At the transition-state theory on r2SCAN+rVV10 (no better than guessing on published processes) level, the initial uptake of MoO2Br2 with no inhibitor on Si(100)-(2×1), with one H on each dimer atom versus amorphous SiO2 with 4.1 OH per nm² (precursor at 10 Pa) (remark: this method missed its lab check on sticking probabilities; first steps on ideal surfaces, not a film's selectivity; one patch of a glass that a learned potential made; the limits are for a further step that takes 1 s or no time; the slab has a lower form; this approach missed its lab check on selectivity) shows a decadic logarithm of the rate of uptake on H-terminated Si normalised to that on SiO$_2$ (lower bound, 250 °C) of -7.8, a decadic logarithm of the rate of uptake on H-terminated Si normalised to that on SiO$_2$ (lower bound, 400 °C) of -6.1, a decadic logarithm of the rate of uptake on H-terminated Si normalised to that on SiO$_2$ (lower bound, 550 °C) of -6.5, an upper bound on log10 of the ratio of the uptake rate on H-terminated Si to that on SiO$_2$ at 250 °C of -3.9, an upper bound on log10 of the ratio of the uptake rate on H-terminated Si to that on SiO$_2$ at 400 °C of -2.9 and an upper bound on log10 of the ratio of the uptake rate on H-terminated Si to that on SiO$_2$ at 550 °C of -2.3.